Relaxed structures from a DFT study of these cases:
- an O vacancy with 2 N in place of 2 O beside it near the interface of orthorhombic HfO2(100) on amorphous SiO2
- an O vacancy near the interface of orthorhombic HfO2(100) on amorphous SiO2

They can include metastable forms and reference structures, such as a clean host or a free molecule. Learned potentials proposed many of the starting structures, and made any amorphous part.

A periodic cell (Hf50N2O171Si37, charge +4), relaxed in r2SCAN:
260
Lattice="11.2608 0 0 0.0512 11.2991 0 0 0 25.829" pbc="T T T"
O 11.173 10.222 0.035
O 6.716 1.044 0.146
O 2.842 6.002 0.168
O 4.923 7.644 0.186
O 7.23 8.811 0.248
O 9.278 1.859 0.296
O 0.311 6.717 0.323
O 2.466 10.905 0.395
O 4.846 4.086 0.458
Hf 2.449 1.819 0.902
Hf 9.083 4.067 0.926
Hf 1.075 4.904 0.893
Hf 3.547 9.26 1.039
Hf 11.259 8.547 1.143
Hf 4.624 5.865 1.215
Hf 6.827 10.652 1.232
Hf 10.453 0.58 1.423
Hf 5.912 2.744 1.352
Hf 8.202 7.35 1.371
O 4.257 1.539 1.782
O 10.873 3.648 1.845
O 8.782 10.656 1.755
O 6.552 6.139 1.869
O 1.852 8.395 1.895
O 7.714 3.277 2.429
O 2.055 3.374 2.406
O 5.353 10.037 2.404
O 0.979 1.06 2.467
O 9.913 7.861 2.527
O 8.874 5.551 2.568
O 4.176 7.871 2.621
O 6.524 0.974 2.736
O 3.319 5.547 2.671
O 11.026 10.151 2.683
O 0.764 6.058 2.956
O 7.505 8.589 2.994
O 5.346 3.871 3.093
O 3.051 10.63 3.059
O 9.804 1.565 3.151
Hf 4.631 0.478 3.574
Hf 0.303 2.8 3.575
Hf 7.051 5.048 3.603
Hf 2.437 7.264 3.555
Hf 9.258 9.611 3.667
Hf 5.649 8.534 3.922
Hf 7.966 1.762 4.008
Hf 3.453 4.012 3.964
Hf 10.289 6.239 3.965
Hf 1.296 10.795 3.958
O 3.489 1.908 4.468
O 10.316 4.166 4.529
O 5.833 6.462 4.474
O 1.283 8.697 4.513
O 8.134 11.014 4.568
O 9.57 8.033 5.028
O 5.077 10.288 5.023
O 0.533 1.244 5.062
O 7.332 3.51 5.074
O 2.772 5.774 5.102
O 1.673 3.514 5.162
O 8.446 5.775 5.19
O 3.958 8.025 5.235
O 6.199 1.25 5.308
O 10.709 10.282 5.286
O 4.681 4.206 5.727
O 0.167 6.453 5.739
O 6.957 8.762 5.685
O 2.438 10.992 5.772
O 9.173 1.959 5.885
Hf 2.321 1.769 6.219
Hf 9.107 4.048 6.235
Hf 4.611 6.29 6.199
Hf 0.128 8.525 6.235
Hf 6.868 10.802 6.246
Hf 8.128 7.366 6.531
Hf 10.384 0.512 6.574
Hf 5.89 2.837 6.589
Hf 1.425 5.088 6.578
Hf 3.661 9.597 6.564
O 4.165 1.667 7.128
O 6.427 6.191 7.115
O 1.947 8.436 7.133
O 10.908 3.929 7.216
O 8.675 10.759 7.234
O 9.888 7.917 7.627
O 5.413 10.164 7.64
O 0.811 1.132 7.709
O 2.089 3.345 7.743
O 7.688 3.4 7.74
O 3.202 5.621 7.661
O 8.795 5.631 7.821
O 4.302 7.916 7.849
O 11.063 10.145 7.904
O 6.535 1.129 7.956
O 7.519 8.47 8.335
O 5.355 3.895 8.399
O 0.817 6.194 8.362
O 3.069 10.718 8.412
Hf 4.717 0.607 8.849
Hf 0.268 2.887 8.84
Hf 2.552 7.372 8.834
Hf 9.227 9.604 8.848
O 9.772 1.655 8.932
Hf 6.955 5.225 8.88
Hf 10.211 6.307 9.142
Hf 3.52 4.054 9.161
Hf 5.692 8.613 9.242
Hf 7.752 2.039 9.326
Hf 1.279 10.79 9.253
O 5.649 6.522 9.72
O 1.341 8.755 9.703
O 3.584 1.979 9.808
O 10.408 4.287 9.953
O 8.302 11.256 10.069
O 1.717 3.504 10.208
O 2.782 5.782 10.21
O 9.609 8.044 10.176
O 5.181 10.412 10.235
O 0.615 1.273 10.389
O 7.2 3.763 10.432
O 8.396 5.944 10.399
O 10.731 10.252 10.479
O 6.136 1.435 10.58
O 3.905 8.129 10.595
O 7.087 9.013 10.86
Hf 9.971 0.786 10.979
O 4.554 4.218 11.111
O 0.048 6.474 11.056
O 2.432 10.964 11.278
O 8.896 2.34 11.415
Hf 0.171 8.443 11.351
Hf 2.447 1.748 11.474
Hf 1.275 4.909 11.534
Hf 4.393 6.316 11.502
Hf 6.645 10.932 11.517
Hf 9.015 4.367 11.61
Hf 8.191 7.583 11.773
Hf 5.938 3.067 12.128
O 6.348 6.43 12.152
Hf 3.377 9.443 12.322
O 1.758 8.35 12.394
O 4.078 1.601 12.716
N 1.668 3.135 12.747
O 10.755 4.294 12.685
O 9.803 8.612 12.743
O 8.673 11.188 12.657
O 2.632 5.834 12.823
O 8.801 6.043 13.046
O 5.137 10.515 12.992
N 9.858 11.079 13.069
O 6.481 1.238 13.153
O 7.562 3.975 13.203
O 4.533 7.667 13.241
O 7.196 8.432 13.411
Si 6.085 7.305 13.567
Si 5.03 0.696 13.695
Si 0.497 3.632 13.835
O 5.035 3.846 13.776
Si 10.013 9.534 14.068
Si 7.872 5.29 14.183
O 2.84 9.871 14.216
Si 2.251 5.986 14.44
O 0.259 9.371 14.468
O 10.985 2.501 14.641
O 1.006 4.956 14.654
O 6.561 6.171 14.66
O 1.93 7.433 14.998
Si 4.133 3.984 15.051
Si 1.758 9.039 15.057
O 8.933 9.602 15.222
O 4.769 0.83 15.309
O 3.044 2.763 15.338
O 3.524 5.428 15.295
O 8.755 5.045 15.501
O 0.353 0.328 15.981
Si 10.964 1.791 16.09
Si 4.01 1.875 16.294
O 4.994 3.389 16.444
O 9.549 7.411 16.427
O 9.404 1.623 16.476
O 1.663 9.475 16.619
Si 9.105 8.945 16.726
Si 9.414 5.838 16.777
O 10.797 5.096 17.126
O 0.512 2.694 17.158
O 7.426 3.168 17.205
Si 0.525 10.492 17.154
O 10.349 9.743 17.381
O 7.697 9.072 17.514
O 3.612 1.473 17.776
Si 8.61 2.21 17.755
Si 6.044 3.738 17.753
Si 11.045 3.81 18.091
O 8.579 5.688 18.127
O 6.072 5.283 18.183
O 0.932 11.267 18.508
O 7.929 1.008 18.568
O 9.662 3.108 18.604
O 5.474 2.799 18.9
Si 6.98 8.921 18.992
Si 7.329 5.886 19.098
O 5.355 8.993 19.151
Si 4.196 1.89 19.288
O 0.697 4.215 19.33
O 7.307 7.429 19.503
O 1.139 6.842 19.634
Si 8.348 0.177 19.898
O 7.63 10.06 19.928
Si 0.252 10.907 19.945
O 9.973 11.286 19.88
O 4.7 0.579 20.043
O 0.392 9.317 20.053
O 3.236 2.703 20.301
Si 1.127 5.381 20.341
O 2.942 8.694 20.316
O 7.463 5.007 20.433
Si 1.415 8.181 20.515
Si 4.538 8.743 20.556
O 2.626 5.14 20.873
O 0.877 0.418 21.143
O 5.072 4.325 21.139
O 8.003 1.073 21.168
O 5.045 7.402 21.311
Si 3.544 3.929 21.371
Si 4.648 0.183 21.632
O 0.162 5.421 21.644
O 4.922 9.899 21.626
Si 6.544 4.61 21.71
O 1.003 7.87 22.055
O 3.225 0.528 22.25
Si 7.218 1.679 22.406
O 7.147 3.281 22.367
Si 1.654 0.665 22.518
O 5.753 1.004 22.471
O 6.43 5.792 22.807
Si 0.403 6.547 22.789
Si 5.385 7.028 22.848
O 3.353 3.668 22.964
O 1.353 2.131 23.136
O 4.032 6.678 23.647
O 10.303 6.696 23.64
O 1.284 10.865 23.647
O 8.078 1.352 23.749
O 6.111 8.242 23.674
O 1.556 6.168 23.85
Si 2.509 2.832 24.067
Si 2.758 6.93 24.632
O 3.326 1.724 24.907
Si 7.914 1.877 25.237
Si 10.122 6.389 25.226
O 2.584 8.457 25.159
Si 5.86 8.677 25.186
Si 1.169 11.052 25.225
O 1.889 3.555 25.445
O 10.624 4.729 25.481
O 7.42 3.376 25.618
O 5.193 10.094 25.613
O 0.613 1.219 25.768
O 8.588 5.847 25.801
O 9.636 7.95 25.812

A periodic cell (Hf50N2O171Si37, charge +3, net moment 1 μB), relaxed in r2SCAN:
260
Lattice="11.2608 0 0 0.0512 11.2991 0 0 0 25.829" pbc="T T T"
O 11.153 10.208 0.023
O 6.69 1.053 0.163
O 2.842 5.992 0.161
O 4.924 7.632 0.194
O 9.258 1.877 0.328
O 0.313 6.719 0.313
O 7.226 8.811 0.255
O 2.44 10.887 0.373
O 4.824 4.085 0.451
Hf 2.418 1.804 0.908
Hf 9.074 4.075 0.933
Hf 1.071 4.907 0.902
Hf 3.533 9.248 1.025
Hf 11.246 8.542 1.144
Hf 4.609 5.857 1.23
Hf 6.803 10.649 1.234
Hf 10.433 0.573 1.416
Hf 5.879 2.748 1.358
Hf 8.192 7.345 1.368
O 4.227 1.538 1.783
O 10.866 3.648 1.841
O 8.758 10.657 1.753
O 6.546 6.132 1.861
O 1.842 8.383 1.88
O 7.689 3.276 2.429
O 2.033 3.358 2.426
O 5.326 10.02 2.393
O 0.955 1.049 2.453
O 9.897 7.859 2.525
O 8.864 5.546 2.561
O 4.159 7.852 2.613
O 6.485 0.964 2.735
O 3.278 5.533 2.664
O 11.004 10.145 2.673
O 0.744 6.058 2.943
O 7.488 8.58 2.994
O 3.02 10.623 3.043
O 9.783 1.565 3.131
O 5.318 3.888 3.08
Hf 4.596 0.466 3.572
Hf 0.281 2.788 3.577
Hf 7.038 5.046 3.603
Hf 2.421 7.257 3.56
Hf 9.243 9.613 3.669
Hf 5.631 8.52 3.916
Hf 7.938 1.762 3.992
Hf 3.431 4.002 3.973
Hf 10.278 6.234 3.964
Hf 1.264 10.79 3.957
O 3.475 1.899 4.465
O 10.31 4.168 4.513
O 5.808 6.453 4.464
O 1.25 8.691 4.5
O 8.099 11.004 4.553
O 0.512 1.239 5.04
O 9.549 8.026 5.02
O 5.058 10.274 5.016
O 7.295 3.511 5.059
O 2.745 5.758 5.098
O 1.674 3.489 5.205
O 8.436 5.765 5.174
O 3.925 8.008 5.215
O 6.17 1.246 5.31
O 10.674 10.288 5.286
O 4.664 4.195 5.721
O 0.157 6.448 5.734
O 6.93 8.748 5.681
O 2.442 10.987 5.738
O 9.132 1.961 5.794
Hf 2.295 1.74 6.23
Hf 9.091 4.028 6.223
Hf 4.581 6.271 6.198
Hf 0.083 8.536 6.225
Hf 6.853 10.799 6.234
Hf 8.113 7.357 6.521
Hf 3.648 9.587 6.55
Hf 10.329 0.566 6.601
Hf 5.871 2.83 6.597
Hf 1.381 5.064 6.593
O 6.417 6.164 7.088
O 1.918 8.461 7.124
O 4.136 1.681 7.151
O 10.905 3.892 7.164
O 8.632 10.744 7.242
O 0.838 1.077 7.629
O 9.867 7.894 7.614
O 5.408 10.15 7.64
O 7.642 3.381 7.715
O 3.172 5.585 7.655
O 8.78 5.611 7.78
O 4.292 7.889 7.807
O 2.001 3.332 7.893
O 10.987 10.122 7.885
O 6.536 1.098 7.956
O 0.793 6.174 8.349
O 7.523 8.473 8.324
O 5.286 3.899 8.398
O 3.079 10.698 8.371
O 9.746 1.67 8.507
Hf 4.722 0.6 8.838
Hf 6.954 5.167 8.831
Hf 2.529 7.342 8.797
Hf 0.188 2.838 8.869
Hf 9.193 9.639 8.891
Hf 10.186 6.314 9.095
Hf 1.236 10.716 9.141
Hf 3.471 3.99 9.228
Hf 5.695 8.617 9.196
Hf 7.878 1.937 9.313
O 5.698 6.537 9.649
O 1.262 8.663 9.656
O 3.547 1.927 9.84
O 10.293 4.266 9.813
O 0.578 1.179 10.166
O 2.739 5.75 10.198
O 9.626 8.039 10.156
O 8.354 11.218 10.183
O 8.381 5.931 10.341
O 5.16 10.402 10.26
O 7.252 3.697 10.396
O 3.909 8.113 10.499
O 10.773 10.243 10.521
O 6.132 1.42 10.558
O 1.67 3.431 10.608
O 7.068 8.978 10.85
O 4.625 4.253 11.034
O 11.264 6.419 11.081
O 2.406 10.81 11.068
O 9.022 2.219 11.195
Hf 2.341 1.472 11.419
Hf 4.505 6.333 11.373
Hf 0.168 8.434 11.375
Hf 10.16 0.636 11.469
Hf 8.995 4.303 11.48
Hf 6.644 10.928 11.502
Hf 1.338 5.083 11.704
Hf 8.223 7.553 11.742
Hf 5.924 3.061 12.102
O 6.393 6.41 12.12
Hf 3.448 9.417 12.227
O 1.834 8.277 12.307
O 10.799 3.957 12.452
N 0.53 1.517 12.668
O 2.934 5.965 12.713
O 9.791 8.513 12.717
O 3.686 1.278 12.855
O 8.836 5.895 12.96
O 5.181 10.433 13.004
O 6.283 1.242 13.085
O 9.486 11.025 13.055
O 7.49 3.901 13.167
O 4.602 7.724 13.188
O 7.264 8.39 13.399
Si 0.245 2.969 13.524
Si 6.129 7.291 13.536
O 4.639 3.588 13.596
N 1.723 3.92 13.643
Si 4.9 0.599 13.736
Si 9.884 9.68 13.889
O 1.072 5.254 13.989
O 2.797 9.988 14.04
Si 7.872 5.224 14.131
O 0.21 9.545 14.199
Si 2.448 6.241 14.271
Si 3.346 3.783 14.518
O 6.564 6.118 14.591
O 10.706 2.671 14.84
O 1.971 7.594 14.889
Si 1.67 9.21 14.87
O 3.35 5.276 15.189
O 8.959 9.578 15.181
O 4.783 0.793 15.339
O 2.921 2.553 15.472
O 8.743 5.009 15.456
O 0.259 0.376 15.938
Si 10.859 1.807 16.207
Si 4.137 1.923 16.357
O 9.569 7.372 16.369
O 1.604 9.557 16.445
O 5.07 3.26 16.507
O 9.355 1.556 16.704
Si 9.401 5.806 16.733
Si 9.12 8.909 16.656
O 10.785 5.056 17.084
Si 0.479 10.519 17.088
O 0.483 2.665 17.243
O 7.475 3.234 17.339
O 10.349 9.71 17.351
O 7.713 9.021 17.468
O 3.689 1.438 17.828
Si 6.003 3.706 17.767
Si 8.59 2.258 17.941
Si 11.047 3.831 18.132
O 8.57 5.694 18.084
O 6.038 5.274 18.182
O 0.945 11.247 18.447
O 9.689 3.158 18.735
O 7.867 1.098 18.777
O 5.512 2.828 19.018
Si 7.02 8.886 18.959
Si 7.31 5.855 19.056
O 5.4 9.01 19.169
Si 4.242 1.882 19.321
O 0.753 4.286 19.307
O 7.306 7.395 19.481
O 1.241 6.885 19.654
O 9.967 0.016 19.838
O 7.728 9.99 19.892
Si 0.295 10.923 19.904
Si 8.386 0.13 19.962
O 4.732 0.569 20.095
O 0.442 9.339 20.06
Si 1.187 5.42 20.344
O 3.26 2.674 20.355
O 7.481 4.99 20.4
O 3.001 8.754 20.38
Si 1.477 8.223 20.545
Si 4.607 8.764 20.587
O 2.663 5.133 20.908
O 0.932 0.441 21.097
O 5.093 4.318 21.201
O 8.07 0.858 21.339
O 5.083 7.4 21.325
Si 3.568 3.909 21.402
O 0.184 5.466 21.621
Si 4.68 0.179 21.675
Si 6.593 4.583 21.69
O 5.021 9.902 21.668
O 1.03 7.904 22.076
O 3.242 0.462 22.298
O 7.234 3.24 22.294
Si 7.247 1.643 22.441
Si 1.668 0.653 22.503
O 5.751 1.043 22.521
O 6.494 5.766 22.797
Si 0.423 6.57 22.785
Si 5.43 6.989 22.851
O 3.362 3.664 22.999
O 1.37 2.12 23.126
O 10.321 6.702 23.637
O 1.241 10.864 23.625
O 4.074 6.633 23.651
O 6.142 8.203 23.691
O 8.085 1.361 23.802
O 1.578 6.162 23.834
Si 2.507 2.821 24.079
Si 2.788 6.909 24.617
O 3.313 1.709 24.923
O 2.614 8.44 25.131
Si 10.122 6.388 25.22
Si 5.861 8.661 25.189
Si 1.141 11.044 25.205
Si 7.893 1.891 25.275
O 1.874 3.54 25.457
O 10.619 4.73 25.484
O 7.396 3.39 25.635
O 5.191 10.082 25.599
O 0.586 1.209 25.754
O 8.584 5.847 25.79
O 9.629 7.944 25.809

A periodic cell (Hf50N2O171Si37, charge +3, net moment 1 μB), relaxed in r2SCAN:
260
Lattice="11.2608 0 0 0.0512 11.2991 0 0 0 25.829" pbc="T T T"
O 11.145 10.223 0.043
O 6.698 1.05 0.139
O 2.833 5.998 0.156
O 4.918 7.641 0.2
O 9.261 1.865 0.303
O 0.306 6.725 0.311
O 7.223 8.824 0.264
O 4.838 4.099 0.437
O 2.438 10.899 0.394
Hf 2.42 1.82 0.915
Hf 9.066 4.073 0.92
Hf 1.065 4.91 0.89
Hf 3.529 9.251 1.02
Hf 4.604 5.861 1.227
Hf 11.236 8.549 1.151
Hf 6.8 10.663 1.238
Hf 5.89 2.752 1.338
Hf 10.429 0.587 1.431
Hf 8.187 7.354 1.371
O 4.227 1.561 1.794
O 10.857 3.656 1.843
O 8.754 10.674 1.761
O 6.538 6.149 1.857
O 1.834 8.401 1.88
O 7.683 3.291 2.414
O 2.029 3.379 2.416
O 5.317 10.052 2.405
O 0.947 1.072 2.484
O 9.885 7.877 2.529
O 8.857 5.559 2.561
O 4.15 7.88 2.619
O 6.489 0.99 2.727
O 3.27 5.559 2.663
O 11.001 10.162 2.686
O 0.733 6.08 2.949
O 7.478 8.597 2.995
O 9.777 1.582 3.149
O 5.31 3.908 3.067
O 3.013 10.656 3.085
Hf 4.597 0.495 3.584
Hf 0.275 2.813 3.584
Hf 7.026 5.065 3.596
Hf 2.41 7.283 3.56
Hf 9.231 9.635 3.676
Hf 5.62 8.551 3.921
Hf 7.933 1.776 4
Hf 3.424 4.029 3.969
Hf 10.266 6.257 3.967
Hf 1.255 10.82 3.982
O 3.469 1.925 4.494
O 10.292 4.184 4.519
O 5.798 6.477 4.459
O 1.242 8.719 4.504
O 8.075 11.024 4.551
O 9.54 8.053 5.024
O 5.043 10.304 5.034
O 0.499 1.277 5.098
O 7.293 3.526 5.053
O 2.738 5.789 5.098
O 1.658 3.527 5.182
O 8.419 5.79 5.173
O 3.922 8.043 5.225
O 6.148 1.269 5.301
O 10.665 10.322 5.293
O 4.653 4.224 5.716
O 0.139 6.469 5.737
O 6.914 8.777 5.686
O 9.121 1.968 5.842
O 2.41 11.015 5.788
Hf 2.288 1.786 6.247
Hf 9.078 4.055 6.223
Hf 4.571 6.309 6.195
Hf 0.088 8.565 6.231
Hf 6.836 10.826 6.245
Hf 8.092 7.382 6.519
Hf 10.341 0.574 6.635
Hf 5.852 2.853 6.59
Hf 1.381 5.099 6.589
Hf 3.637 9.617 6.573
O 6.395 6.199 7.086
O 1.925 8.445 7.109
O 4.118 1.707 7.191
O 10.89 3.911 7.184
O 8.642 10.753 7.215
O 9.857 7.921 7.608
O 7.633 3.419 7.7
O 3.173 5.621 7.655
O 5.393 10.187 7.664
O 0.84 1.12 7.758
O 2.022 3.359 7.816
O 8.759 5.644 7.782
O 4.288 7.929 7.831
O 6.514 1.127 7.931
O 11.032 10.144 7.878
O 7.497 8.479 8.334
O 5.294 3.917 8.392
O 0.785 6.2 8.356
O 3.058 10.71 8.424
O 9.753 1.646 8.653
Hf 2.531 7.388 8.806
Hf 9.209 9.617 8.84
Hf 4.714 0.615 8.878
Hf 0.196 2.882 8.872
Hf 6.923 5.237 8.85
Hf 10.168 6.329 9.099
Hf 3.475 4.04 9.197
Hf 1.246 10.798 9.245
Hf 7.805 2.018 9.27
Hf 5.675 8.645 9.252
O 5.644 6.565 9.689
O 1.284 8.73 9.655
O 10.267 4.298 9.811
O 3.532 1.936 9.933
O 8.306 11.239 10.054
O 2.748 5.792 10.185
O 9.603 8.047 10.163
O 5.143 10.43 10.288
O 1.645 3.497 10.353
O 7.206 3.777 10.361
O 8.367 5.966 10.359
O 10.708 10.244 10.435
O 0.481 1.303 10.496
O 6.138 1.448 10.529
O 3.88 8.161 10.56
O 7.053 8.985 10.891
O 4.565 4.266 11.049
O 11.277 6.449 11.059
Hf 9.894 0.637 11.206
O 8.871 2.293 11.206
O 2.281 10.907 11.163
Hf 0.166 8.45 11.337
Hf 4.42 6.365 11.448
Hf 2.34 1.675 11.516
Hf 8.986 4.336 11.494
Hf 6.654 10.944 11.55
Hf 1.318 5.032 11.58
Hf 8.196 7.563 11.781
Hf 5.961 3.072 12.064
O 6.362 6.364 12.127
O 1.778 8.385 12.348
Hf 3.388 9.524 12.303
O 10.823 3.905 12.369
O 2.7 5.965 12.739
O 9.818 8.557 12.733
O 8.592 11.119 12.7
O 3.639 1.02 12.89
O 6.239 1.244 13.038
O 8.84 5.899 12.988
N 1.952 3.267 13.062
O 5.266 10.355 13.06
O 7.522 3.89 13.168
O 4.573 7.658 13.201
N 9.855 11.068 13.178
O 7.26 8.299 13.453
O 4.694 3.429 13.551
Si 6.096 7.223 13.557
Si 0.427 3.685 13.736
Si 4.933 0.534 13.766
O 0.667 5.293 14.119
Si 10.022 9.505 14.055
Si 3.246 3.476 14.246
Si 7.874 5.202 14.151
O 2.842 9.847 14.202
Si 2.163 6.012 14.322
O 0.267 9.263 14.469
O 11.012 2.591 14.648
O 6.543 6.05 14.613
O 3.085 4.913 15.03
O 2.069 7.412 15.049
Si 1.778 9.017 15.069
O 8.942 9.504 15.213
O 4.889 0.746 15.368
O 2.942 2.361 15.388
O 8.763 4.986 15.469
O 0.327 0.3 15.906
Si 11.011 1.791 16.066
Si 4.158 1.877 16.344
O 9.454 1.652 16.45
O 5.069 3.215 16.548
O 9.565 7.333 16.451
O 1.66 9.485 16.619
Si 9.114 8.873 16.715
Si 9.421 5.753 16.769
O 0.587 2.655 17.139
O 10.819 5.005 17.069
Si 0.493 10.496 17.118
O 7.503 3.118 17.318
O 10.345 9.704 17.362
O 7.709 9.008 17.506
O 3.699 1.393 17.823
Si 8.688 2.154 17.785
Si 6.045 3.6 17.786
Si 11.107 3.752 18.081
O 8.619 5.584 18.134
O 6.097 5.161 18.233
O 0.77 0.034 18.458
O 8.103 0.872 18.555
O 9.767 3.017 18.644
O 5.591 2.693 19.041
Si 7.019 8.839 18.991
Si 7.353 5.782 19.096
O 5.4 8.938 19.18
Si 4.264 1.813 19.316
O 0.755 4.199 19.306
O 7.34 7.34 19.467
O 1.209 6.804 19.628
Si 8.399 0.083 19.934
O 0.539 9.304 19.939
O 7.681 9.966 19.937
Si 0.303 10.886 19.935
O 4.692 0.484 20.104
O 10.012 11.159 20.099
O 3.306 2.641 20.347
Si 1.171 5.347 20.339
O 3.019 8.619 20.378
O 7.526 4.972 20.477
Si 1.479 8.147 20.497
Si 4.613 8.688 20.595
O 2.65 5.086 20.904
O 1.004 0.383 21.101
O 7.96 1.02 21.147
O 5.102 4.338 21.173
O 5.135 7.344 21.334
Si 3.59 3.885 21.386
O 0.178 5.412 21.625
Si 4.675 0.112 21.686
Si 6.585 4.576 21.732
O 4.986 9.831 21.684
O 0.968 7.88 22.019
O 3.268 0.429 22.358
Si 7.225 1.631 22.411
O 7.16 3.231 22.385
Si 1.692 0.627 22.523
O 5.768 0.953 22.526
Si 0.401 6.549 22.764
O 6.482 5.738 22.861
Si 5.438 6.974 22.877
O 3.395 3.642 22.988
O 1.393 2.104 23.126
O 10.306 6.689 23.629
O 1.234 10.858 23.65
O 4.062 6.652 23.655
O 6.15 8.196 23.705
O 8.101 1.318 23.754
O 1.567 6.184 23.819
Si 2.527 2.817 24.075
Si 2.773 6.92 24.615
O 3.329 1.719 24.942
O 2.604 8.45 25.136
Si 7.905 1.873 25.23
Si 10.116 6.393 25.217
Si 5.859 8.668 25.196
Si 1.138 11.052 25.227
O 1.877 3.549 25.443
O 10.616 4.733 25.479
O 7.411 3.376 25.6
O 5.184 10.088 25.604
O 0.59 1.22 25.774
O 8.58 5.852 25.793
O 9.624 7.95 25.806
